Calculated properties

We ran DFT (r2SCAN) on NaUO$_{5}$B in Pbcm, No. 57 and found that its theoretical electronic band gap is 2.3 eV.

We ran r²SCAN+rVV10 on MgCu$_{2}$SiTe$_{3}$S in Cm, No. 8 and found that its theoretical minimum direct band gap is 1.21 eV and its theoretical band gap with SOC is 1.10 eV.

When FeCuAg$_{2}$O$_{4}$ in P2/m, No. 10 is calculated with r²SCAN+U, the formation energy per atom is -0.9 eV atom⁻¹.

When electrons in Ga$_{2}$ZnSiAs$_{4}$ in I$\bar{4}$2m, No. 121 is calculated with HSE06+SOC, the thermoelectric power at 900 K and a carrier density of 1e+18 cm⁻³ is -574 μV/K, the thermoelectric power at 900 K and a carrier density of 1e+19 cm⁻³ is -381 μV/K, the thermoelectric power at 900 K and a carrier density of 1e+20 cm⁻³ is -221 μV/K and the thermoelectric power at 900 K and a carrier density of 1e+21 cm⁻³ is -114 μV/K.

When Sn$_{2}$Li$_{7}$ in Cmmm, No. 65 is calculated with HSE06+SOC, the intrinsic σ/τ along c at 300 K is 270 ×10¹⁸ per Ω m s, the intrinsic σ/τ along c at 600 K is 270 ×10¹⁸ per Ω m s and the intrinsic σ/τ along c at 900 K is 270 ×10¹⁸ per Ω m s.

When BaCuPO$_{4}$F in P2$_{1}$2$_{1}$2$_{1}$, No. 19 is calculated with r²SCAN and HSE06, the elastic constant C$_{44}$ is 49.9 GPa, the elastic constant C$_{55}$ is 44.2 GPa and the elastic constant C$_{66}$ is 30.7 GPa.

We ran DFT (r2SCAN) on HfSc$_{2}$MnS$_{6}$ in R3, No. 146 and found that its phonon cut-off frequency ν$_{max}$ is 383 cm^-1, its highest zone-centre LO frequency is 376 cm^-1, its DOS-weighted average phonon frequency ω$_{av}$ is 206 cm^-1, its Debye temperature Θ$_{D}$ based on the mean phonon frequency ⟨ω⟩ is 396 K, its largest gap in the vibrational density of states (VDOS) is 0 cm^-1 and its energy of zero-point lattice vibrations is 38.4 meV per atom.

When electrons in La$_{2}$OC$_{2}$N$_{4}$ in C2/c, No. 15 is calculated with HSE06+SOC, the thermoelectric power at 300 K and a carrier density of 1e+18 cm⁻³ is -583 μV/K, the thermoelectric power at 300 K and a carrier density of 1e+19 cm⁻³ is -385 μV/K, the thermoelectric power at 300 K and a carrier density of 1e+20 cm⁻³ is -199 μV/K and the thermoelectric power at 300 K and a carrier density of 1e+21 cm⁻³ is -68 μV/K.

When SrSnP$_{2}$O$_{8}$ in C2/c, No. 15 (at T = 600 K) is calculated with DFT (r2SCAN), the cutoff frequency for 50% of the phonon heat transport in 100 nm grains is 63 cm^-1 and the cutoff frequency for 90% of the phonon heat transport in 100 nm grains is 420 cm^-1.

When SnNa$_{4}$O$_{3}$ in Cc, No. 9 is calculated with DFT (r2SCAN) (remark: signs depend on the cell's orientation), the e$_{31}$ is 0.04 C/m², the e$_{32}$ is -0.01 C/m², the e$_{33}$ is 0.11 C/m² and the e$_{35}$ is -0.25 C/m².

When bixbyite-type diiron trioxide (at T = 600 K) is calculated with r²SCAN+U, the lattice thermal conductivity (k$_{L}$) is 5.3 W/m-K, the monoisotopic lattice thermal conductivity is 5.3 W/m-K, the κ$_{ph}$ with boundary scattering for 100 nm grains is 4.1 W/m-K, the lattice thermal diffusivity α$_{L}$ is 1.4 mm²/s, the constant-volume heat capacity is 3.69 MJ/(m³ K) and the heat-capacity-weighted anharmonic phonon linewidth as a percentage of frequency is 5.1.

When phase III nitrate of potash is calculated with DFT (r2SCAN) (remark: signs depend on the cell's orientation), the bare electronic contribution to r$_{22}$ is -1.15 pm/V, the bare electronic contribution to r$_{13}$ is 0.13 pm/V, the bare electronic contribution to r$_{33}$ is 0.23 pm/V and the bare electronic contribution to r$_{51}$ is 0.18 pm/V.

We ran r²SCAN+rVV10 on BaSrAs2 in P-62m and found that its one-dimensional r.m.s. amplitude of vibration of barium atoms at 298 K is 0.103 Å, its one-dimensional r.m.s. amplitude of vibration of strontium atoms at 298 K is 0.109 Å and its one-dimensional r.m.s. amplitude of vibration of arsenic atoms at 298 K is 0.110 Å.

We ran r²SCAN+rVV10 on 2H-SnS2 in P-3m1 and found that its average linear thermal expansion coefficient at 1000 K is 11.9 ppm/°C.

When RhCoSr$_{2}$O$_{6}$ in C2/m, No. 12 (at T = 300 K) is calculated with r²SCAN+U, the cutoff frequency for 50% of the phonon heat transport in 100 nm grains is 101 cm^-1 and the cutoff frequency for 90% of the phonon heat transport in 100 nm grains is 335 cm^-1.

We ran DFT (r2SCAN) on Mo2C in Pnnm and found that its phonon cut-off frequency ν$_{max}$ is 692 cm^-1, its DOS-weighted average phonon frequency ω$_{av}$ is 329 cm^-1, its Debye temperature Θ$_{D}$ based on the mean phonon frequency ⟨ω⟩ is 631 K, its largest gap in the vibrational density of states (VDOS) is 249 cm^-1, its energy of zero-point lattice vibrations is 61.2 meV per atom and its constant-volume specific heat capacity at 298 K is 0.289 J/g·K. In the lab, Mo2C (α, orthorhombic, Pbcn) shows a Debye temperature of 473 K (calorimetric, counted per Mo atom only; nominal composition Mo0.65C0.35).

When Ga$_{8}$As$_{7}$N in F$\bar{4}$3m, No. 216 is calculated with DFT (r2SCAN), the average linear thermal expansion coefficient at 1000 K is 8.1 ppm/°C and the average linear thermal expansion coefficient at 1300 K is 8.2 ppm/°C.

When Sr3SnSe4 in Pmm2 (at 300 K) is calculated with r²SCAN+rVV10, the cutoff frequency for 50% of the phonon heat transport in 100 nm grains is 79 cm^-1 and the cutoff frequency for 90% of the phonon heat transport in 100 nm grains is 138 cm^-1.

When ZrMgSr$_{2}$S$_{5}$ in Cmc2$_{1}$, No. 36 is calculated with DFT (r2SCAN) (remark: signs depend on the cell's orientation), the e$_{15}$ is 0.41 C/m², the e$_{24}$ is 0.17 C/m², the e$_{31}$ is 0.21 C/m², the e$_{32}$ is 0.47 C/m² and the e$_{33}$ is 0.89 C/m².

We ran r²SCAN+SOC on electrons in HP-potassium triborate and found that its (PF/τ)_max (300 K) is 3.3 ×10¹⁰ W/(m K² s), its (PF/τ)_max (600 K) is 9.2 ×10¹⁰ W/(m K² s) and its (PF/τ)_max (900 K) is 16 ×10¹⁰ W/(m K² s).

We ran DFT (r2SCAN) on MoZrSi in Pnma, No. 62 and found that its Δ$_{SC}$ is 0.026 meV, its London length λ$_{L}$ is 77 nm, its coherence length ξ is 2100 nm, its electronic specific heat coefficient γ including electron-phonon enhancement is 4.3 mJ/(K² mol of formula units), its N_↑(E$_{F}$) + N_↓(E$_{F}$) is 0.44 per eV per atom and its ω$_{p}$ is 3.0 eV.

When Sn$_{4}$AuK$_{3}$ in Pmmn, No. 59 is calculated with DFT (r2SCAN), the F$_{vib}$(50 K) is 15 meV per atom, the F$_{vib}$(100 K) is 5 meV per atom, the F$_{vib}$(200 K) is -28 meV per atom, the F$_{vib}$(298 K) is -74 meV per atom, the F$_{vib}$(600 K) is -258 meV per atom and the F$_{vib}$(1000 K) is -562 meV per atom.

When electrons in MgSrGe in Pnma, No. 62 is calculated with HSE06+SOC, the thermoelectric power at 300 K and a carrier density of 1e+18 cm⁻³ is -393 μV/K, the thermoelectric power at 300 K and a carrier density of 1e+19 cm⁻³ is -204 μV/K, the thermoelectric power at 300 K and a carrier density of 1e+20 cm⁻³ is -101 μV/K and the thermoelectric power at 300 K and a carrier density of 1e+21 cm⁻³ is -57 μV/K.

We ran DFT (r2SCAN) on Ca$_{3}$GeN$_{3}$ in R$\bar{3}$, No. 148 and found that its phonon cut-off frequency ν$_{max}$ is 681 cm^-1, its highest zone-centre LO frequency is 681 cm^-1, its DOS-weighted average phonon frequency ω$_{av}$ is 312 cm^-1, its Debye temperature Θ$_{D}$ based on the mean phonon frequency ⟨ω⟩ is 599 K, its largest gap in the vibrational density of states (VDOS) is 75 cm^-1 and its energy of zero-point lattice vibrations is 58.0 meV per atom.